First-principles data

With r2SCAN, we obtain for Eu4CdSTe4 [R3m] an average volume per atom of 32 A^3/atom.